Crystal	Symmetry	System	Functional	Remark	Result	experimental value
ZrVSb	I4/mmm, No. 139	-	HSE06 hybrid DFT	-	formation energy per atom -0.6 eV per atom	-
ZrSn2CuN	P4/mmm, No. 123	-	DFT (PBEsol)	-	formation energy per atom 0.0 eV per atom	-
La2Ni2GeSi	P-6m2	-	r2SCAN meta-GGA	-	formation energy per atom -0.7 eV per atom	-
Pt2SeS3	P-3m1	-	rev-vdW-DF2	-	formation energy per atom -0.5 eV per atom	-
SrZnO2	Cmcm	-	rigid-ion Morse (force field)	without LO-TO splitting	highest-frequency Γ mode without LO–TO splitting 750 1/cm	-
NbCd2	P6/mmm, No. 191	-	HSE06 hybrid DFT	-	compression modulus 113 GPa	-
RuAl3	Pmmn, No. 59	at the lattice parameters of AgAl3	DFT-LDA	-	DOS within ~0.2 eV of EF 0.623 states/eV per atom	-
Ni2CuAl3	Cmmm, No. 65	under 5 GPa pressure	HSE06 hybrid DFT	-	lowest zone-centre optic mode frequency (negative when imaginary) 83.76 1/cm	-
orthorhombic Sb2Se3	Pnma	+1% uniaxial strain along [001]	rVV10	-	theoretical band gap 0.8 eV	unstrained Sb2Se3 (orthorhombic, Pnma): band gap 1.2 eV
AlB2P2As	Imm2, No. 44	-0.5% (100) biaxial strain	HSE06 hybrid DFT	-	largest P–ligand distance in the first coordination shell 2.028 Å; εzz (z normal to the (100) plane) 0.223 %	-
cubic zinc sulfide	-	applied [110]–[001] shear of +2.25%	BLYP+D3(BJ)	-	energy difference ΔE with respect to the unstrained lattice 1.474 meV per atom; shearing stress 1.077 GPa	-
In2Se5S	P1, No. 1	-	HSE06+D3(BJ)	-	lowest zone-centre optic mode frequency (negative when imaginary) 38.68 1/cm	-
IrNiCuAl3	P4mm, No. 99	-	r2SCAN meta-GGA	-	DOS within ~0.2 eV of EF 0.206 states/eV per atom; directionally averaged bare plasma frequency 4.547 eV; Drude ħω_p (ab-plane component) 5.079 eV; Drude plasma energy ħω_p along the c axis 3.232 eV; orientation-averaged ρλ product 18.24 10⁻¹⁶ Ω m²; ρ0λ within the basal plane 14.84 10⁻¹⁶ Ω m²	-
CdHg4Se2STe2	Cm, No. 8	-	r2SCAN meta-GGA	-	formation energy per atom -0.3 eV per atom	-
BaCaIrAgN	Imma	+1% biaxial strain in the (001) plane	HSE06 hybrid DFT	without LO-TO splitting	highest-frequency Γ mode without LO–TO splitting 774 1/cm	-
In2GaAlAs4	P-4m2, No. 115	-	DFT (PBEsol)	without LO-TO splitting	highest-frequency Γ mode without LO–TO splitting 351 1/cm	-
ScRhPtAu	Pmmm, No. 47	-	HSE06 hybrid DFT	-	DOS within ~0.2 eV of EF 0.535 states/eV per atom; Fermi-surface average of vF 4.645 10⁵ m/s; VRH shear modulus G 83.36 GPa; aggregate Young's modulus Y (VRH) 217.5 GPa; Poisson's ratio (Hill) 0.305; polycrystalline longitudinal sound velocity 4.593 km s⁻¹	-
Pd4In3GaSn4	P-43m	-	r2SCAN meta-GGA	-	DOS within ~0.4 eV of EF 0.361 states/eV per atom; max. Γ phonon freq. (computed cell) 176.3 1/cm; formation energy referenced to the F-43m phases of PdInSn and PdGaSn 5.417 meV per atom	-
TaCu5Al4	P4/mmm, No. 123	-	HSEsol	-	lowest zone-centre optic mode frequency (negative when imaginary) 71.82 1/cm	-
AgCuAl	P-6m2, No. 187	-	r2SCAN-L	-	DOS within ~0.2 eV of EF 0.209 states/eV per atom; Fermi-surface average of vF 11.01 10⁵ m/s	-
TiTe2 (titanium ditelluride)	Fd-3m, No. 227	-	DFT (PBEsol)	-	lowest zone-centre optic mode frequency (negative when imaginary) 74.59 1/cm	-
Cd4Hg2S3Se3	Cm, No. 8	-	DFT (PBEsol)	-	ΘD (elastic) 178.9 K; directional harmonic mean hole mass ⟨1/mh*⟩⁻¹ 0.132 m_e	-
ZnScS2	R-3m, No. 166	-	HSE06 hybrid DFT	-	compression modulus 68 GPa	-
SrAlPt2Sn	I-4m2, No. 119	-	DFT (PBEsol)	-	theoretical band gap 0.0 eV	-
Mg2Cd2Se3S	Pmm2, No. 25	-	r2SCAN meta-GGA	-	theoretical density 5.325 g/cc; mean nearest-neighbor separation 2.704 Å; a-axis length 3.905 Å; cell length b 5.516 Å; unit cell dimension c 7.853 Å; average distance from S to its 6 nearest neighbors 2.720 Å	-
Ag2ZnSnS4 (silver zinc tin sulfide)	I-4, No. 82	-	SevenNet-l3i5 (machine-learned potential)	-	max. Γ phonon freq. (computed cell) 314.3 1/cm	-
InGaAl2N4	I-42m	-2.4% biaxial strain in the (001) plane	HSE06 hybrid DFT	-	theoretical direct gap Eg,dir 3.210 eV	-
Ti2TaNbGe2	P-4m2, No. 115	-	rev-vdW-DF2	-	DOS within ~0.2 eV of EF 0.613 states/eV per atom	-
HfV2N	P4/nmm	on the lattice of TiV2N	r2SCAN meta-GGA	-	mean nearest-neighbor separation 2.198 Å; mean bond length between the Hf site and its 5 nearest neighbours 2.166 Å	-
CSi3	P-6m2, No. 187	+1.5% (0001) biaxial strain	PET-OMat-S (machine-learned potential)	without LO-TO splitting	highest-frequency Γ mode without LO–TO splitting 755 1/cm	-
Sc6As2PSe3	C2/m, No. 12	ε_[100] = -1.2%, uniaxial	DFT (PBEsol)	-	DOS within ~0.4 eV of EF 0.393 states/eV per atom; energy difference ΔE with respect to the unstrained lattice 1.321 meV per atom; longitudinal stress in uniaxial tension (+) or compression (−) -1.816 GPa	-
HfPtS4	P-3m1, No. 164	-	DFT-LDA	without LO-TO splitting	highest-frequency Γ mode without LO–TO splitting 341 1/cm	-